First-principles data

[HSE06 hybrid DFT] cassiterite (stannic oxide), Co on the Sn site (Co(Sn)), net spin 3 μB at charge 0 and 4 μB at charge -1, in a metastable form at charge 0 (remark: a lower electronic state was found; such values missed their lab check): Franck–Condon relaxation energy in charge state 0 after a vertical transition from charge state -1 = 0.77 eV, Huang–Rhys factor S for relaxation in charge state 0 from the geometry of charge state -1 = 15, energy of the effective phonon mode at charge 0, 1D configuration coordinate for the 0/-1 transition = 42 meV, Franck–Condon relaxation energy in charge state -1 after a vertical transition from charge state 0 = 0.97 eV, Huang–Rhys factor S for relaxation in charge state -1 from the geometry of charge state 0 = 19, energy of the effective phonon mode at charge -1, 1D configuration coordinate for the 0/-1 transition = 45 meV
[B2GP-PLYP-D3(BJ)//ωB97X-D3(BJ)] gaseous Cu(acac)(C2Me2), name: (acetylacetonato)(2-butyne)copper (remark: not checked against measurements): ionization energy without geometry relaxation = 8.02 eV
[r2SCAN with half a core hole] non-crystalline In-Zn oxide of metal composition In:Zn = 1:1, O atom (neighbours Zn at 2.04 Å (which has 4 O), Zn at 2.05 Å (4 O), Zn at 2.07 Å (4 O), In at 2.07 Å (4 O); 2.31 Å from the defect) at an O vacancy (charge +2; the missing O was bonded to 2 In and 2 Zn; nearest metals In at 2.1 Å, In at 2.2 Å, Zn at 2.4 Å, Zn at 2.7 Å and Zn at 3.3 Å) (remark: such values missed their lab check; a learned potential made the glass): O K-edge onset energy relative to that of the same atom in the defect-free cell = -1.09 eV, O K-edge XAS spectral centroid relative to that of the same atom in the absence of the defect = 0.07 eV
[PBEsol on r2SCAN geometries] TiSi2 (Cmcm), Nb migration by the vacancy mechanism, on Ti's site, paired with a vacancy of Ti, axes a < c < b (remark: not checked against measurements; an upper bound; activation energies built on it missed their lab check): diffusion barrier along [100] = 5.69 eV, upper limit of the migration energy within the (010) plane = 5.69 eV, upper bound on the 3D migration barrier = 7.55 eV, energy of the highest solute–vacancy exchange transition state above the lowest-energy solute–vacancy pair = 4.49 eV
[ωB97M-V/SMD//B3LYP-D4] first transition state for breaking the Si-N bond between Si(NHSiH₃)₂(NH₂) and NHSiH₃ (SiN cluster model) by HF together with H₃PO₄ in aqueous solution, 3 further explicit waters, etchant at 1 mol/L, its parts already together, associative path; at this point: Si-F forms and H transfer: bond order (Wiberg) of the Si–N linkage to the departing fragment = 0.78, intrinsic atomic orbital partial charge on the central silicon atom = 1.75 e, net atomic charge of the leaving N from IAO population analysis = -1.15 e, Si-F Wiberg bond order (forming bond) = 0.07
[ωB97M-V/SMD//B3LYP-D4] aqueous-phase attack of the HF₂⁻ ion that cleaves the Si–N bond of Si(NHSiH₃)(OH)₂-NHSiH₃ (a cluster representing silicon nitride), 3 further explicit waters, etchant at 1 mol/L, associative path (remark: this method missed its lab check): Eel(TS1, Si-F formation) − Eel(separated reactants) = -20.1 kJ/mol, relative electronic energy of the first intermediate (adduct, separated reactants = 0) = -52.1 kJ/mol, TS2 electronic energy (2 × H transfer, vs. free reactants) = -23.6 kJ/mol, electronic energy of the second intermediate (adduct) relative to the isolated reactants = -81.2 kJ/mol, third-intermediate (adduct) electronic energy relative to the reactants at infinite separation = -83.6 kJ/mol
[G0W0@ωB97X-D3(BJ)//ωB97X-D3(BJ)] gaseous SiH(OMe)3, name: trimethoxysilane: electron binding energy of occupied level 1, numbered downward from the highest with degenerate levels taken together = 11.0 eV, electron binding energy of occupied level 2, numbered downward from the highest with degenerate levels taken together = 11.3 eV, electron binding energy of occupied level 3, numbered downward from the highest with degenerate levels taken together = 11.8 eV, electron binding energy of occupied level 4, numbered downward from the highest with degenerate levels taken together = 12.5 eV, electron binding energy of occupied level 5, numbered downward from the highest with degenerate levels taken together = 13.7 eV, electron binding energy of occupied level 6, numbered downward from the highest with degenerate levels taken together = 15.3 eV
[transition-state theory on r2SCAN+rVV10 with PBEsol's prefactor] single Ni adatom on the Hf(0001) surface (remark: this method missed its lab check on barriers; the program warned about an electronic state; the slab's magnetism may be an artefact): hopping rate per path in the easiest direction at 25 °C = 7.8e+08 s⁻¹, hopping rate per path in the easiest direction at 100 °C = 4.1e+09 s⁻¹, hopping rate per path in the easiest direction at 250 °C = 2.7e+10 s⁻¹, hopping rate per path in the easiest direction at 400 °C = 7.7e+10 s⁻¹
[r2SCAN meta-GGA] AuAl2 (Fm-3m), K migration by the vacancy mechanism, on Al's site, paired with a vacancy of Al: Bader charge of K in the lowest-energy configuration = 0.70 e, K magnetic moment in the lowest-energy configuration = 0 Bohr magnetons, ΔV_rel (ground state) = 14.1 Å^3, shortest K–Au interatomic distance in the most stable configuration = 2.72 Å, shortest K–Al interatomic distance in the most stable configuration = 3.43 Å
[PBEsol ΔSCF on r2SCAN geometries] zinc-blende ZnS, S vacancy defect (Vac(S)), charge +2, atom: S with 4 Zn at 2.25 to 2.38 Å, 3.8 Å from the defect (remark: such values missed their lab check, which had only other elements): ΔEB(S 2p) relative to the perfect crystal = 0.84 eV
[r2SCAN+rVV10] initially bare monoclinic WO3(001), after replacing 3.7 O per nm² by 2 Cl each, 1.08 nm² cell (remark: from a provisional projection): pre-modification mean ICOHP of the back bonds to O that survive, at surface W that becomes bonded to 1 added Cl = -6.62 eV, mean ICOHP per intact W–O back bond in the modified surface, surface W carrying 1 added Cl = -6.83 eV
[r2SCAN ΔSCF on r2SCAN+rVV10 geometries] pristine NiSi(010) in the Pnma setting with b as the smallest lattice parameter, N atom (bonded to C and W, and to Si of the surface) of intact adsorbed W(NtBu)2(NMe2)2, coverage 0.44 per nm² (remark: not checked against measurements; the thin slab distorts; the surface is metastable, as it has a lower form; partly dissociated, with a bond stretched by over 18%): core-level N 1s binding-energy shift (relative to N bonded to C and W in gaseous W(NtBu)2(NMe2)2, after adding the adsorbate-free surface's work function) = 0.08 eV, initial-state part of the N 1s shift (relative to N bonded to C and W in gaseous W(NtBu)2(NMe2)2, after adding the adsorbate-free surface's work function) = 2.22 eV, final-state (screening) part of the N 1s shift (relative to N bonded to C and W in gaseous W(NtBu)2(NMe2)2, after adding the adsorbate-free surface's work function) = -2.14 eV